DFT results

At the r²SCAN level, the 14 O atoms (those within 4 Å of the defect) at an O vacancy holding one H (charge +1; as H on metal; the missing O was bonded to 3 In and 1 Zn; nearest metals In at 1.8 Å, In at 2.5 Å, In at 2.8 Å, In at 2.9 Å and Zn at 3.0 Å) in reduced-density amorphous InGaZnO4 (ρ = 5.53 g cm⁻³) (remark: not checked against measurements; a learned potential made the glass; without the cell's charged background, about 0.2 eV higher per unit of positive charge) shows an initial-state ⟨EB(defect) − EB(no defect)⟩ for the O 1s level of the same atoms of 0.14 eV.